Y₃MgRhIr₂In₂ (space group #38)
functional: DFT-r2SCAN
calculated band gap: 0.00 eV

LaCo4Ga (space group P-6m2)
functional: DFT-r2SCAN
calculated band gap: 0.00 eV

Sr₂NiRuZn₆ (space group #166)
functional: DFT-r2SCAN
calculated band gap: 0.00 eV

ThRhAs (space group #186)
functional: DFT-r2SCAN
calculated band gap: 0.00 eV

Ni₁₅Ti₄O₂₄ (space group #164)
functional: r2SCAN+U
calculated band gap: 1.69 eV

BaTaAsO₆ (space group #149)
functional: DFT-HSE06
calculated band gap: 4.11 eV

C₁₀H₈N₂ (space group #14)
functional: r2SCAN+rVV10
calculated band gap: 3.29 eV

FeGe₄P₄ (space group #1)
functional: DFT-HSE06
calculated band gap: 1.69 eV